Simulation summary

When the aqueous oxidation of the Ge-Si bond of GeH(SiH3)(OH)-SiH3 (a cluster model of SiGe) by H2O2 with NH3 (3 further explicit waters, etchant at 1 mol/L, its parts already together, multistep oxidation) is calculated with PBE0-D3(BJ)/SMD//B3LYP-D4 (remark: this method missed its lab check; ωB97M-V's barriers for Ge and SiGe are far above those from measured etch rates), the free energy of activation ΔG$_{act}$ (25 °C, max. rise from reactants or any prior minimum) is 59.0 kJ/mol and the log10 k (Eyring, per bond, k in s⁻¹, 25 °C, 1 M preassociated etchant) is 2.5.

We ran PBE0-D3(BJ)/SMD//B3LYP-D4 on the aqueous cleavage of the Si-N bond of Si(OH)3-NHSiH3 (a cluster model of silicon nitride) by water (6 further explicit waters, in pure water, an alternative to the lowest path found, associative path) (remark: this method missed its lab check; ωB97M-V's Si-N barriers are far below those from measured etch rates) and found that its free energy of activation ΔG$_{act}$ (25 °C, max. rise from reactants or any prior minimum) is 68.0 kJ/mol.

We ran PBE0-D3(BJ)/SMD//B3LYP-D4 on the breaking of the Si-N bond by H$_{2}$PO$_{4}$⁻(aq) in SiN_x modeled as the cluster Si(NHSiH$_{3}$)(NH$_{2}$)$_{2}$-NHSiH$_{3}$ (associative attack at 1 molar etchant, with 3 more water molecules included explicitly) (remark: this method missed its lab check; ωB97M-V's Si-N barriers are far below those from measured etch rates) and found that its free energy of activation ΔG$_{act}$ (25 °C, max. rise from reactants or any prior minimum) is 31.7 kJ/mol and its log10 of the reaction rate per bond in 1/s from the Eyring equation at 25 °C with 1 M etchant is 7.2.

We ran r2SCAN-D4/SMD//B3LYP-D4 on the aqueous cleavage of the Si-N bond of Si(NH2)2(OH)-NHSiH3 (a cluster model of silicon nitride) by acid hydrolysis with H3O⁺ (2 further explicit waters, etchant at 1 mol/L, an alternative to the lowest path found, associative path) (remark: this method missed its lab check; the vibrations don't confirm a saddle; ωB97M-V's Si-N barriers are far below those from measured etch rates) and found that its free energy of activation ΔG$_{act}$ (25 °C, max. rise from reactants or any prior minimum) is 65.9 kJ/mol.

We ran ωB97M-V/SMD//B3LYP-D4 on hydrolysis of the Si–Ge bond in the SiGe cluster model SiH$_{2}$(GeH$_{3}$)-GeH$_{3}$ by H2O in aqueous solution (model with 4 extra explicit waters, reacting directly in pure water without forming an adduct) (remark: this method missed its lab check; ωB97M-V's barriers for Ge and SiGe are far above those from measured etch rates) and found that its free energy of activation ΔG$_{act}$ (25 °C, max. rise from reactants or any prior minimum) is 119.2 kJ/mol and its log10(k$_{Eyring}$/s⁻¹) per bond at 25 °C in pure water is -8.1.

We ran LC-ωPBE-D3(BJ)/SMD//B3LYP-D4 on aqueous Ge–Ge bond scission in the Ge model cluster Ge(GeH$_{3}$)(OH)$_{2}$–GeH$_{3}$ by HF (1 extra explicit H2O, 1 M etchant, direct path, no adduct) (remark: this method missed its lab check; ωB97M-V's barriers for Ge and SiGe are far above those from measured etch rates) and found that its free energy of activation ΔG$_{act}$ (25 °C, max. rise from reactants or any prior minimum) is 197.9 kJ/mol and its log10 of the reaction rate per bond in 1/s from the Eyring equation at 25 °C with 1 M etchant is -21.9.

We ran PBE0-D3(BJ)/SMD//B3LYP-D4 on Si–O bond cleavage in Si(OH)F$_{2}$-OSiH$_{3}$ (a cluster model of SiO$_{2}$) by H$_{3}$PO$_{4}$ together with H$_{3}$O⁺ in aqueous solution (extra explicit H2O: 3, etchant: 1 mol/L, preassociated, mechanism: associative) (remark: this method missed its lab check) and found that its free energy of activation ΔG$_{act}$ (25 °C, max. rise from reactants or any prior minimum) is 63.5 kJ/mol and its log10 k (Eyring, per bond, k in s⁻¹, 25 °C, 1 M preassociated etchant) is 1.7.

When Si-O hydrolysis aided by H2NCH2CH2NH2 (aqueous, SiO$_{2}$ modeled as the cluster Si(OSiH$_{3}$)$_{3}$-OH) (associative attack at 1 molar etchant, with 3 more water molecules included explicitly) is calculated with ωB97M-V/C-PCM//B3LYP-D4 (remark: this method missed its lab check), the free energy of activation ΔG$_{act}$ (25 °C, max. rise from reactants or any prior minimum) is 47.6 kJ/mol and the log10 of the reaction rate per bond in 1/s from the Eyring equation at 25 °C with 1 M etchant is 4.5.

When the aqueous cleavage of the Si-N bond of Si(OPO(OH)2)(OH)2-NHSiH3 (a cluster model of nitride in phosphoric acid) by HF with H3PO4 (3 further explicit waters, etchant at 1 mol/L, its parts already together, an alternative to the lowest path found, associative path) is calculated with r2SCAN-D4/SMD//B3LYP-D4 (remark: this method missed its lab check; ωB97M-V's Si-N barriers are far below those from measured etch rates), the free energy of activation ΔG$_{act}$ (25 °C, max. rise from reactants or any prior minimum) is 25.0 kJ/mol.

We ran LC-ωPBE-D3(BJ)/SMD//B3LYP-D4 on the cleavage of the In–N bond by aqueous OH⁻ in the InF$_{2}$(H$_{2}$O)-NHIn(OH)$_{2}$(H$_{2}$O) cluster model of InN (3 additional explicit water molecules, 1 M etchant, hydrolysis) (remark: this method missed its lab check; the metal has fewer neighbors than in many solids, so may react far more easily than its film; the metal may hold too few waters; ωB97M-V's barriers on metals are below measured ones; forms with a further bridge, which can be much lower, were left out) and found that its free energy of activation ΔG$_{act}$ (25 °C, max. rise from reactants or any prior minimum) is 66.0 kJ/mol and its log10 of the reaction rate per bond in 1/s from the Eyring equation at 25 °C with 1 M etchant is 1.2.

We ran ωB97M-V/SMD//B3LYP-D4 on the aqueous cleavage of the Si-N bond of Si(NHSiH3)(NH2)2-NH2 (a cluster model of silicon nitride) by F⁻ with NH4⁺ (3 further explicit waters, etchant at 1 mol/L, its parts already together, an alternative to the lowest path found, associative path) (remark: this method missed its lab check; ωB97M-V's Si-N barriers are far below those from measured etch rates) and found that its free energy of activation ΔG$_{act}$ (25 °C, max. rise from reactants or any prior minimum) is 37.6 kJ/mol.

We ran PBE0-D3(BJ)/SMD//B3LYP-D4 on the aqueous cleavage of the Mo-O bond of MoO2(OH)-OMoO2OH (a cluster model of MoO3) by HF (6 further explicit waters, etchant at 1 mol/L, a path on which the metal first binds the new group) (remark: this method missed its lab check; the metal has fewer neighbors than in many solids, so may react far more easily than its film; the metal may hold too few waters; ωB97M-V's barriers on metals are below measured ones; forms with a further bridge, which can be much lower, were left out) and found that its free energy of activation ΔG$_{act}$ (25 °C, max. rise from reactants or any prior minimum) is 35.5 kJ/mol and its log10 of the reaction rate per bond in 1/s from the Eyring equation at 25 °C with 1 M etchant is 6.6.